clean (0001) surface of ruthenium, reaction Ru(tmm)(CO)3 → C7H5O3Ru* + H* (by C-H scission; Ru(tmm)(CO)3 = tricarbonyl(trimethylenemethane)ruthenium) at a full inhibitor layer of bis(dimethylamino)dimethylsilane (bound by SiMe2(NMe2)2 → SiC6H17N2* + ½ H2; 1.9 per nm²), A = 1.57 nm² per cell
functional: rev-vdW-DF2//r²SCAN+rVV10
remark: not checked against measurements; an unconfirmed saddle; the inhibitors move aside, over an unknown barrier
transition-state energy relative to the separated reactants: 0.67 eV
reaction barrier from the adsorbed state: 1.07 eV
ΔETS, inhibited minus uninhibited surface, each at its best site: 3.71 eV

amorphous Si3N4 with 4.3 NH2 and 4.3 NH per nm², reaction [C2H3O2]* + Ru(EtCp)(NC4H4) → EtCp* + [C2H3O2]Ru(NC4H4) (Ru(EtCp)(NC4H4) = (ethylcyclopentadienyl)(pyrrolyl)ruthenium) at a full inhibitor layer of acetic acid (bound by AcOH + NH2* → C2H3O2* + NH3; 4.3 per nm²), less one molecule per cell,, 1.16 nm² cell
functional: optB88-vdW//r²SCAN+rVV10
remark: not checked against measurements; from a constrained structure, not a true saddle; its edge-sharing tetrahedra may be unusually reactive; one patch of a glass that a learned potential made; the slab has a lower form
transition-state energy relative to the separated reactants: 3.87 eV
reaction barrier from the adsorbed state: 5.11 eV